DFT results

1. ordered In0.2Al0.8As0.2Sb0.8 (space group No. 82), at 1 GPa: HSEsol calculated band gap 1.7 eV
2. Ga2SeTe2 (space group Imm2), +0.75% uniaxial strain along [100]: HSE06 CBM effective mass 0.16 mₑ
3. LaRu3B2 (space group No. 191): HSE06 electronic density of states near the Fermi level (within about 0.2 eV) 0.521 states/eV per atom
4. MnRu2Ga (space group No. 166), -1.5% biaxial strain in the (10-10) plane: HSE06 electronic density of states near the Fermi level (within about 0.4 eV) 0.464 states/eV per atom, max. atomic spin moment ms 3.628 Bohr magnetons, strain energy per atom 8.584 meV atom⁻¹, average in-plane normal stress (+ tensile, − compressive) -7.137 GPa